DFT results

We ran r2SCAN+SOC on a neutral N interstitial in Y3N2 (space group R-3m) (35-atom cell, N-rich) and found that its formation energy E_f is -3.38 eV.

We ran r²SCAN on ordered Hf1.5Ti2.5Ru (space group P1) and found that its average volume per atom is 17.6 Å^3/atom.

We ran r²SCAN on MoPt2Se8V (space group P2) (remark: doubtful: it includes the strain energy of another functional's geometry) and found that its enthalpy of formation is -0.53 eV atom⁻¹.

When a neutral native P interstitial in Ag8P (space group I4/mmm) (27-atom cell, Ag-rich growth conditions) is calculated with PBEsol (remark: doubtful: the cell, or its vacuum, may be too small for this result), the formation energy E_f is 0.13 eV.

We ran HSE06 on a Bi3S6Sb(100) slab (space group Cmc21) (film thickness 10.9 Å) (remark: doubtful: the cells may differ in a second way, such as a distortion that only some of them made, so their differences needn't come from the stated change) and found that its conduction band minimum below the vacuum level is 3.30 eV.

We ran r²SCAN on Ir2Ti2Y (space group I4/mmm) and found that its average volume per atom is 19.2 Å^3/atom.

We ran WC on a neutral Li vacancy in AlFeLi2O4 (space group Pmn21) (simulation box of 32 atoms) and found that its total spin magnetic moment of the cell is 19 μB and its maximum atom-resolved spin moment is 3.756 μB.

We ran HSE06 on a Fe3Pt(100) slab (space group I4/mmm) (film thickness 5.5 Å) (remark: doubtful: the run may have ended in a false, metastable or unconverged electronic or spin state) and found that its near-Fermi-level density of states (DOS, window half-width ≈ 0.2 eV) is 0.324 states/eV per atom, its near-EF spin polarization is -34.00 % and its maximum atom-resolved spin moment is 3.446 μB.

When a freestanding sheet of AsS2 (space group C2) (2L) is calculated with optB88-vdW (remark: doubtful: the cells may differ in a second way, such as a distortion that only some of them made, so their differences needn't come from the stated change), the conduction band minimum below the vacuum level is 3.74 eV.

We ran BLYP on a Ca3N3Ta(001) slab (space group Cmcm) (film thickness 5.1 Å) and found that its E_vac − E_VBM is 2.28 eV.

We ran r2SCAN+SOC on a neutral Mo antisite on the W site in ordered W0.25Mo0.75C (space group Pmn21) (simulation box of 32 atoms) and found that its near-Fermi-level density of states (DOS, window half-width ≈ 0.4 eV) is 0.199 states/eV per atom.

We ran vdW-DF-cx on the (010) surface of Sn2Ge3Te5 (space group Cm) (8.5 Å film) and found that its E_vac − E_VBM is 4.50 eV.

We ran r²SCAN on Al4MgPd3Y2 (space group P-4m2) and found that its near-Fermi-level density of states (DOS, window half-width ≈ 0.4 eV) is 0.545 states/eV per atom.

When In3Ga3STe5 (space group Cm) is calculated with r2SCAN+D4, the hole conductivity effective mass (directional harmonic mean) is 0.326 m₀.

We ran HSE06 on a neutral interstitial H atom in AuBa2P (space group R-3m) (simulation box of 28 atoms) (remark: doubtful) and found that its total spin magnetic moment of the cell is 0.250 μB and its maximum atom-resolved spin moment is 0.002 μB.

We ran HSE06 on a neutral H interstitial in RbKAuSb (space group Ama2) (32-atom cell) and found that its calculated largest energy gap near the Fermi level is 0.801 eV, its calculated HOMO-LUMO energy gap ΔEHL is 0.427 eV, its total spin magnetic moment of the cell is 1 μB and its maximum atom-resolved spin moment is 0.153 μB.

We ran PBEsol on ordered Hf3Nb3Sn1.5Si0.5 (space group R-3) and found that its enthalpy of formation is -0.28 eV atom⁻¹.

We ran r²SCAN on AuTa2 (space group P-1) and found that its near-Fermi-level density of states (DOS, window half-width ≈ 0.4 eV) is 0.744 states/eV per atom.

When a (001) thin film of yttrium sesquioxide (approx. thickness 13 Å, Gd instead of the outermost Y) is calculated with PBEsol+SOC, the net spin moment is 0.70 μB per atom.

We ran HSE06 on SrInP (space group P4/nmm) and found that its near-Fermi-level density of states (DOS, window half-width ≈ 0.2 eV) is 0.161 states/eV per atom.

We ran r²SCAN on RhBiS2 (space group R-3m) and found that its near-Fermi-level density of states (DOS, window half-width ≈ 0.4 eV) is 0.192 states/eV per atom.

When Cu substituting for Mg (next to 9 In and 3 Mg) in Mg4In3 (space group P63/m) (1 in 16) is calculated with r²SCAN, the unit cell dimension a is 8.276 angstrom, the unit-cell parameter c is 5.313 angstrom, the average distance from the dopant site to its 12 nearest neighbors is 3.116 angstrom and the relative change in volume per atom is -2.031 %.

When Au substituting for Ag in ScPd9Ag2 (space group P4/mmm) (1 in 8) is calculated with r²SCAN, the ΔE_sub is -0.16 eV.

We ran HSE06 on a neutral Fe vacancy (site 2 of 2) in Ba2Fe3LaO9 (space group P-3m1) (45 atoms per supercell, pure elements as reference) (remark: doubtful: it includes the strain energy of another functional's geometry) and found that its formation energy E_f is 6.12 eV.